- KSrVO4 in Pnma: r2SCAN effective hole mass parallel to b 1.9 m₀, c-axis hole mass m_h,c 2.1 m₀, m_h* along a 10 m₀
- TmTl₂CsCl₆ in No. 146: r2SCAN+rVV10 hole eff. mass (ab plane) 3.6 m₀, c-axis hole mass m_h,c 10 m₀
- C4H5DyN2O7S in P21/c: r2SCAN+rVV10 effective hole mass parallel to b 1.2 m₀, c-axis hole mass m_h,c 2.5 m₀
- Mn₂CaBa₄O₉ in No. 150: r2SCAN+U hole eff. mass (ab plane) 14 m₀, c-axis hole mass m_h,c 16 m₀
- Y₃BaF₁₁ in No. 51: r2SCAN effective hole mass parallel to b 2.8 m₀
- Cd₃Tl₂F₈ in No. 12: r2SCAN hole mass 24° off [101̄] 2.9 m₀, hole mass 18° off [101] 3.2 m₀, effective hole mass parallel to b 6.6 m₀
- NpAgNaS₃ in No. 11: r2SCAN effective hole mass parallel to b 1.0 m₀, hole mass 2° off [101] 32 m₀
- Pt₃PdCs₂O₆ in No. 166: r2SCAN hole eff. mass (ab plane) 1.4 m₀, c-axis hole mass m_h,c 30 m₀
- SbSiSe₃ in No. 148: r2SCAN+rVV10 hole eff. mass (ab plane) 1.2 m₀, c-axis hole mass m_h,c 0.31 m₀
- Bi₃TlO₄I₂ in No. 38: r2SCAN m_h* along a 0.75 m₀, effective hole mass parallel to b 11 m₀, c-axis hole mass m_h,c 43 m₀
- C₂H₈NNaO₆P₂ in No. 2: r2SCAN+rVV10 hole band mass in a direction inclined at 5° to [100] 2.0 m₀, hole mass 16° off [011̄] 2.9 m₀, hole mass 17° off [111] 16 m₀
- CuCN₂ (copper(II) cyanamide) in No. 63: r2SCAN c-axis hole mass m_h,c 0.12 m₀, m_h* along a 0.83 m₀, effective hole mass parallel to b 18 m₀
- CePuO5 in C2/c: r2SCAN valence-band hole effective mass at an angle of 8° to c 2.8 m₀, effective hole mass parallel to b 3.0 m₀, hole effective mass at 8° from the normal to the bc plane 11 m₀
- BiEu₃O₇ in No. 2: r2SCAN hole mass 14° off the (010) normal 4.8 m₀, valence-band hole effective mass at an angle of 5° to c 9.4 m₀, hole effective mass at 23° from the normal to the bc plane 13 m₀
- CrTlF₄ in No. 15: r2SCAN+U hole effective mass at 13° from the normal to the bc plane 2.6 m₀, effective hole mass parallel to b 6.8 m₀, valence-band hole effective mass at an angle of 13° to c 12 m₀
- SrAu2SiS4 in I222: r2SCAN+rVV10 c-axis hole mass m_h,c 0.30 m₀, effective hole mass parallel to b 0.43 m₀, m_h* along a 1.6 m₀
- CuC₄N₁₀H₁₀Cl₂ in No. 2: r2SCAN+rVV10 hole mass 13° off [110] 3.0 m₀, hole mass 5° off [11̄0] 6.8 m₀, effective hole mass along a direction tilted 5° from the normal to the a–b plane 28 m₀
- OsHg₂F₈ in No. 2: r2SCAN hole mass 8° off [011] 1.6 m₀, hole mass 21° off [011̄] 19 m₀, hole band mass in a direction inclined at 11° to [100] 25 m₀
- ordered RbBr₀.₄Cl₀.₆ in No. 12: r2SCAN+rVV10 effective hole mass parallel to b 1.5 m₀, m_h* along a 6.5 m₀, effective mass of holes along c* 23 m₀
- CuLi₃Se₂ in No. 72: r2SCAN c-axis hole mass m_h,c 0.76 m₀, effective hole mass parallel to b 1.7 m₀, m_h* along a 1.9 m₀
- GaCoO₃ in No. 148: r2SCAN+U hole eff. mass (ab plane) 2.6 m₀, c-axis hole mass m_h,c 3.2 m₀
- Gd3FeGaS7 in P63: r2SCAN hole eff. mass (ab plane) 15 m₀, c-axis hole mass m_h,c 1.7 m₀
- InHgSI in No. 156: r2SCAN+rVV10 hole eff. mass (ab plane) 2.5 m₀, c-axis hole mass m_h,c 0.28 m₀
- C₆H₈Cl₂N₂O₂Zn in No. 7: r2SCAN+rVV10 hole mass 30° off [101] 4.7 m₀, effective hole mass parallel to b 4.8 m₀, hole mass 8° off [101̄] 14 m₀